r2SCAN+rVV10 gives the 197Au Mössbauer resonance in Au2 Cl8 Mn1 (space group #15) an electric quadrupole splitting at the gold nucleus of -0.42 mm/s, an Au-site V$_{zz}$ of -3.48 ×10²¹ V/m² and an Au quadrupolar asymmetry parameter η$_Q$ of 0.95.

r2SCAN+rVV10 predicts that Cmc2$_1$ Si$_2$N$_2$O(100) with an Im$\bar{3}$m Fe(110) overlayer has an interface dipole Δ of -0.21 eV.

r²SCAN predicts that Cs2 F6 Ir1 (space group #164) has a magnitude of the Ir quadrupole coupling constant of 871 MHz and a highest zero-field quadrupole resonance frequency of the Ir nuclei of 436 MHz.

r2SCAN+rVV10 predicts that Sr4HgI8 (space group Cm) has a Hg-site V$_{zz}$ of -1.43 ×10²¹ V/m², a Hg quadrupolar asymmetry parameter η$_Q$ of 0.10, a magnitude of the Hg quadrupole coupling constant of 13.4 MHz and a highest zero-field quadrupole resonance frequency of the Hg nuclei of 6.69 MHz.

r2SCAN+rVV10 predicts that Cl3 I1 U1 (space group #12) has an E$_{coh}$ of 4.20 eV per atom and a density of 4.77 g/cc.

r2SCAN with spin–orbit coupling predicts that Hf3MnAl3Ge2 (space group P-62m) has a m$_{orb}$(Mn) for M ∥ [210] of 0.012 μB, an orbital moment μ$_L$ of Hf for spins parallel to the c axis of -0.017 μB and an orbital moment μ$_L$ of Mn for spins parallel to the c axis of 0.022 μB.

r2SCAN with spin–orbit coupling gives Fe2RuPt8 (space group C2/m) a m$_{orb}$(Fe) for M ∥ b of 0.074 μB, a m$_{orb}$(Ru) for M ∥ b of 0.082 μB, an iron orbital moment m$_{orb}$ for the [0.40 0 1] spin direction of 0.081 μB and a ruthenium orbital moment m$_{orb}$ for the [0.40 0 1] spin direction of 0.073 μB.

r2SCAN with HSE06 band edges gives the silver self-interstitial in Ag1 Al1 O2 (space group #33) (in equilibrium with the host's decomposition products) a formation energy at the VBM for charge state +2 of 0.81 eV and a formation energy at the VBM for charge state +1 of 0.41 eV.

r2SCAN with HSE06 band edges gives the chromium self-interstitial in Ag1 Bi1 Cr2 O8 (space group #82) (remark: further charges may be stable; By its imaginary polar vibration the perfect crystal would distort at 0 K, and these numbers are for the undistorted form) a ΔE$_b$ (classical, nonradiative hole capture, q = +2) of 0.25 eV and an E$_{em}$ (radiative h⁺ capture, initial charge +2) of 0.81 eV.

r²SCAN gives Ba1 Cs5 I8 (space group #82) a bandwidth of spin-wave excitations of 536 meV, a spin wave stiffness D of 160 meV Å² and a micromagnetic exchange stiffness of 0.09 pJ/m.

r²SCAN predicts that Al1 Ir1 Pt1 Zn1 (space group #99) has an Ir-site V$_{zz}$ of -1.26 ×10²¹ V/m², an Ir quadrupolar asymmetry parameter η$_Q$ of 0.00, a magnitude of the Ir quadrupole coupling constant of 24.9 MHz, a highest zero-field quadrupole resonance frequency of the Ir nuclei of 12.4 MHz, a Pt-site V$_{zz}$ of -9.61 ×10²¹ V/m² and a Pt quadrupolar asymmetry parameter η$_Q$ of 0.00.

r2SCAN with HSE06 band edges predicts that niobium substituting for hafnium in Hf3 N2 O3 (space group #8) (Wyckoff position 2a at (0.05, 0, 0.68), chemical potentials most favourable to the defect) has a formation energy with the Fermi level at midgap of 0.81 eV.